Task: estimate the DFT-r2SCAN result for monoclinic ordered GeS0.4Se0.2Te0.4 (C2/m) (remark: doubtful: the gap is so narrow that the bands may be inverted).
Answer: directionally averaged hole effective mass (harmonic mean) 0.029 m_0

Q: What does DFT-PBEsol give for tetragonal CaInGaTe4 (I-4)?
A: The directionally averaged hole effective mass (harmonic mean) is 0.493 m_0, the Voigt–Reuss–Hill shear modulus is 10.62 GPa, the isotropic Young's modulus in the Voigt–Reuss–Hill (VRH) scheme is 27.69 GPa, the C11 is 55.60 GPa and the C12 is 16.17 GPa.

Task: estimate the DFT-PBEsol result for Y4Se3STe2 (C2).
Answer: directionally averaged hole effective mass (harmonic mean) 0.326 m_0, Voigt–Reuss–Hill shear modulus 22.76 GPa, isotropic Young's modulus in the Voigt–Reuss–Hill (VRH) scheme 58.06 GPa, max. Γ phonon freq. (computed cell) 265.0 cm-1, E_mix (ref. Y2Se2Te and Y2S2Te, both Immm) 3.746 meV/atom and isotropic Poisson ratio (VRH) 0.275

Q: What does GAM give for rhombohedral Ca4MgTe5 (R-3m)?
A: The directionally averaged hole effective mass (harmonic mean) is 0.387 m_0.

Q: What does TASK give for orthorhombic BeHgZnTe3 (Imm2)?
A: The directionally averaged hole effective mass (harmonic mean) is 0.246 m_0.

Q: What does BLYP give for tetragonal CaZnTa2N2O4 (I-42m)?
A: The directionally averaged hole effective mass (harmonic mean) is 0.424 m_0.

Task: estimate the r²SCAN-L result for tetragonal Ba3Sc2S6 (I4/mmm).
Answer: directionally averaged hole effective mass (harmonic mean) 0.696 m_0

Task: estimate the r²SCAN+D3(BJ)-ATM result for monoclinic La2YLuO6 (P2_1/c).
Answer: directionally averaged hole effective mass (harmonic mean) 1.155 m_0

Task: estimate the optPBE-vdW result for monoclinic BaSr2Tl3S3Cl3 (Cm).
Answer: directionally averaged hole effective mass (harmonic mean) 1.047 m_0 and E_mix (ref. SrTlSCl and BaTlSCl, both R3m) -0.069 meV/atom

Q: What does DFT (LDA) give for tetragonal AlGa2PSb2 (I-4m2)?
A: The directionally averaged hole effective mass (harmonic mean) is 0.093 m_0, the Voigt–Reuss–Hill shear modulus is 37.62 GPa, the isotropic Young's modulus in the Voigt–Reuss–Hill (VRH) scheme is 94.38 GPa, the C11 is 120.4 GPa and the C12 is 24.63 GPa.

Task: estimate the DFT-r2SCAN result for orthorhombic ordered MgTe0.2Se0.8 (Immm).
Answer: directionally averaged hole effective mass (harmonic mean) 0.458 m_0

Task: estimate the LMBJ result for Cd3ZnTe4 (P3m1).
Answer: directionally averaged hole effective mass (harmonic mean) 0.372 m_0

Task: estimate the DFT-PBEsol result for tetragonal calcium selenogallate (P-42m) (remark: doubtful).
Answer: directionally averaged hole effective mass (harmonic mean) 1.119 m_0

Task: estimate the MS0 result for monoclinic Sc3Tl2InSe6 (C2/m).
Answer: directionally averaged hole effective mass (harmonic mean) 0.235 m_0

Q: What does r²SCAN+D3(BJ) give for triclinic ordered YInSe1.5S1.5 (P1) (remark: doubtful)?
A: The directionally averaged hole effective mass (harmonic mean) is 0.957 m_0.

Task: estimate the DFT (LDA) result for monoclinic ordered WS0.5Te0.5Se (Cm).
Answer: directionally averaged hole effective mass (harmonic mean) 0.980 m_0

Q: What does DFT (LDA) give for cubic LiHfPtIn (F-43m)?
A: The directionally averaged hole effective mass (harmonic mean) is 0.605 m_0.

Q: What does optB88-vdW give for tetragonal K3NbO4 (I4/mmm) (remark: doubtful)?
A: The directionally averaged hole effective mass (harmonic mean) is 0.635 m_0.

Task: estimate the DFT-r2SCAN result for rhombohedral Mg2BiSbO6 (R-3).
Answer: directionally averaged hole effective mass (harmonic mean) 2.240 m_0

Task: estimate the r²SCAN+D4 result for tetragonal ordered Mg0.2Zn0.8Te (I-4).
Answer: directionally averaged hole effective mass (harmonic mean) 0.268 m_0

Task: estimate the GLLB-SC result for orthorhombic BeSiAs2 (Pna2_1).
Answer: directionally averaged hole effective mass (harmonic mean) 0.305 m_0

Q: What does PBEsol+D3(BJ) give for CsHgBrCl2 (P21/m) (remark: doubtful)?
A: The directionally averaged hole effective mass (harmonic mean) is 1.811 m_0.

Task: estimate the DFT-PBEsol result for tetragonal Cs2SCl4IBr (I4mm).
Answer: directionally averaged hole effective mass (harmonic mean) 1.201 m_0, Voigt–Reuss–Hill shear modulus 6.25 GPa, isotropic Young's modulus in the Voigt–Reuss–Hill (VRH) scheme 15.82 GPa, isotropic Poisson ratio (VRH) 0.267 and aggregate compressional wave velocity V_P 2.270 km/s

Q: What does DFT-r2SCAN give for cubic Cs3NaTe (Pm-3m) (remark: doubtful)?
A: The directionally averaged hole effective mass (harmonic mean) is 6.663 m_0.

Task: estimate the MS2 result for orthorhombic Ga5NP3As (Imm2).
Answer: directionally averaged hole effective mass (harmonic mean) 0.197 m_0

Task: estimate the DFT-r2SCAN result for Al5As2Sb3 (R3m).
Answer: directionally averaged hole effective mass (harmonic mean) 0.235 m_0

Task: estimate the r²SCAN+D3(BJ) result for KNaCa2Cl2Br4 (Amm2).
Answer: directionally averaged hole effective mass (harmonic mean) 1.415 m_0 and max. Γ phonon freq. (computed cell) 246.5 cm-1

Q: What does mBJ give for monoclinic Pb3CdSe4 (C2/m)?
A: The directionally averaged hole effective mass (harmonic mean) is 0.285 m_0.

Q: What does DFT-r2SCAN give for rhombohedral AuRhS2 (R-3m)?
A: The directionally averaged hole effective mass (harmonic mean) is 0.816 m_0, the Voigt–Reuss–Hill shear modulus is 36.58 GPa, the isotropic Young's modulus in the Voigt–Reuss–Hill (VRH) scheme is 99.31 GPa, the C11 is 151.4 GPa and the C12 is 64.47 GPa.

Q: What does DFT-PBEsol give for cubic CsRbAuBr (F-43m)?
A: The directionally averaged hole effective mass (harmonic mean) is 1.207 m_0, the Voigt–Reuss–Hill shear modulus is 8.84 GPa, the isotropic Young's modulus in the Voigt–Reuss–Hill (VRH) scheme is 22.26 GPa, the C11 is 29.29 GPa and the C12 is 8.40 GPa.

Task: estimate the r²SCAN+SOC result for triclinic CuAgAl2Se2Te2 (P1).
Answer: directionally averaged hole effective mass (harmonic mean) 0.337 m_0 and E_mix (ref. CuAlSeTe and AgAlSeTe, both Cc) 8.821 meV/atom

Task: estimate the optB88-vdW result for monoclinic RbKCaPbO4 (P2/m).
Answer: directionally averaged hole effective mass (harmonic mean) 1.421 m_0 and E_mix (ref. K2CaPbO4 and Rb2CaPbO4, both P2/m) 17.13 meV/atom